Calculated properties

When an O atom (bonded to 2 Ga and 1 Zn; 3.52 Å from the defect) at an O vacancy holding one H (charge -1; as H on metal; the missing O was bonded to 1 In and 2 Zn; nearest metals Zn at 1.9 Å, In at 2.4 Å, Zn at 2.8 Å, Ga at 3.2 Å and Ga at 3.4 Å) in a-InGaZnO4 (low density, 5.24 g/cc) is calculated with HSE06 on r2SCAN geometries (remark: such values missed their lab check; a learned potential made the glass; metals trap two of the electrons, and in HSE06 such forms are almost never as stable as charge +1), the oxygen-17 quadrupolar coupling C_Q is 4.23 MHz.